Crystal, Symmetry, Case, Theory, Result
ordered Hf0.5Ti0.5TaSe4, Cm, "free-standing 2D crystal, 2-layer-thick film", mBEEF, DOS near EF (about ±0.2 eV) 0.432 states/eV per atom
MoTaS4, Pmma, "free-standing 2D crystal, 3-layer-thick film", HSE06+D3(BJ), DOS near EF (about ±0.2 eV) 0.277 states/eV per atom
ZnCo3 (110), P4/mmm, t_film = 5.3 Å, SOGGA, DOS near EF (about ±0.2 eV) 1.291 states/eV per atom; largest local spin magnetic moment μ_spin 1.866 μ_B
SnRuSc2 (110), P4/mmm, t_film = 4.5 Å, HSE03, DOS near EF (about ±0.2 eV) 0.620 states/eV per atom